First-principles data

Q: What does rev-vdW-DF2 give for an ordered monolayer of the phosphonic acid C10H6F17O3P (R-PO(OH)2 → RPO3H* + ½ H2, R = 1H,1H,2H,2H-perfluorodecyl) on pristine Ru(0001) (2.27 molecules per square nanometre, with 1 in the computational cell) (remark: this kind of calculation missed its lab check; such tilts were far too large)?
A: The tilt of the tails from the surface normal is 54 degrees.

Q: What does rev-vdW-DF2 give for an ordered monolayer of the carboxylic acid C5H10O2 (R-COOH → RCOO* + H*, R = butyl, H* on a surface anion) on bare AlN(10-10) surface (3.24 molecules per square nanometre, with 1 in the computational cell) (remark: this kind of calculation missed its lab check; such tilts were far too large)?
A: The tilt of the tails from the surface normal is 60 degrees.